Formula, Space group, Method, Remark, Result
C6H4SBr2, P21/c, HSE06, -, calculated smallest valence-to-conduction band separation at the same k-point 3.42 eV; bandgap calculated with spin–orbit coupling (SOC) 3.42 eV
CuAl₇W₁₂O₄₈, P1, r²SCAN, the magnetic order is undecided, "maximum local moment m_max 1.11 μB; magnetization 0.02 T; lowest energy among non-FM spin configurations, referenced to FM 0.0 meV per magnetic atom"
CsDyZnO₃, Cmcm, r²SCAN, -, ε_STH − ε_VBM 1.98 eV; self-trapping energy EST of a hole 0.742 eV
Hf₂ZrN₄, C2/m, r²SCAN, -, crystal density 8.99 g/cc; E_compound − E_competing phases 13 meV per atom; cohesive energy 7.24 eV per atom